Simulation summary

InGaZnO4 in a low-density amorphous state at 5.53 g/cm³, H atom (neighbours Zn at 1.60 Å (which has 2 O), In at 2.01 Å (5 O); nearest O at 2.81 and 2.82 Å) at an O vacancy holding one H (charge 0; as H on metal; the missing O was bonded to 2 In, 1 Ga and 1 Zn; nearest metals Zn at 1.6 Å, In at 2.1 Å, In at 2.7 Å, Ga at 3.2 Å and Zn at 3.5 Å); HSE06 on r²SCAN geometries (remark: not checked against measurements; a learned potential made the glass; this form is never the stable one in HSE06); ¹H a_iso 190 MHz; principal ¹H hyperfine coupling constant of least magnitude 185 MHz; ¹H hyperfine interaction along the principal axis of second-strongest coupling 186 MHz; ¹H hyperfine coupling tensor principal component (largest in magnitude) 199 MHz
amorphous Ga-Zn-O with Ga:Zn = 5:1, H that isn't a hydroxyl's at an O vacancy holding two H (charge +1; with a neutral H atom or a hole on O); HSE06 on r²SCAN geometries (remark: not checked against measurements; a learned potential made the glass; such forms are almost never the stable ones); mean ¹H A_iso over 4 sites 563 MHz; lowest isotropic hyperfine constant of ¹H across 4 sites 5 MHz; highest isotropic hyperfine constant a_iso of ¹H across 4 sites 1293 MHz; SD (1σ) of ¹H a_iso over 4 sites 630 MHz
amorphous mixed oxide of indium, gallium and zinc in the atomic proportions 1:2:1, H atom (neighbours Ga at 1.60 Å (which has 3 O), Ga at 2.20 Å (3 O), In at 2.23 Å (4 O); nearest O at 2.65 and 2.69 Å) at an O vacancy holding one H (charge 0; as H on metal; the missing O was bonded to 1 In, 2 Ga and 1 Zn; nearest metals Ga at 1.7 Å, In at 1.8 Å, Ga at 2.1 Å, Zn at 2.6 Å and Zn at 3.6 Å); LAK on r²SCAN geometries (remark: not checked against measurements; a learned potential made the glass; this form is never the stable one in HSE06); ¹H a_iso 105 MHz; principal ¹H hyperfine coupling constant of least magnitude 96.0 MHz; ¹H hyperfine interaction along the principal axis of second-strongest coupling 98.0 MHz; ¹H hyperfine coupling tensor principal component (largest in magnitude) 121 MHz
amorphous Ga-Zn oxide (Ga:Zn = 1:1), H atom (neighbours Zn at 1.78 Å (which has 3 O), Zn at 1.80 Å (3 O); nearest O at 2.45 and 2.48 Å; H at 1.52 Å) at an O vacancy holding two H (charge +1; as two H on metals; the missing O was bonded to 2 Ga and 1 Zn; nearest metals Ga at 2.0 Å, Zn at 2.0 Å, Ga at 2.4 Å, Zn at 3.1 Å and Ga at 3.2 Å); LAK on r²SCAN geometries (remark: a learned potential made the glass; the structure isn't a minimum in HSE06; this form is never the stable one in HSE06); ¹H a_iso 471 MHz; principal ¹H hyperfine coupling constant of least magnitude 464 MHz; ¹H hyperfine interaction along the principal axis of second-strongest coupling 466 MHz; ¹H hyperfine coupling tensor principal component (largest in magnitude) 484 MHz
amorphous In-Ga-Zn oxide (In:Ga:Zn = 1:1:2), H atom (neighbours Zn at 1.83 Å (which has 3 O), In at 1.88 Å (5 O); nearest O at 2.58 and 2.62 Å) at an O vacancy holding one H (charge 0; as H on metal; the missing O was bonded to 2 In and 2 Zn; nearest metals In at 1.9 Å, Zn at 2.0 Å, Zn at 2.2 Å, In at 2.7 Å and Zn at 3.5 Å); LAK on r²SCAN geometries (remark: not checked against measurements; a learned potential made the glass; this form is never the stable one in HSE06); ¹H a_iso 63.6 MHz; principal ¹H hyperfine coupling constant of least magnitude 60.1 MHz; ¹H hyperfine interaction along the principal axis of second-strongest coupling 61.3 MHz; ¹H hyperfine coupling tensor principal component (largest in magnitude) 69.3 MHz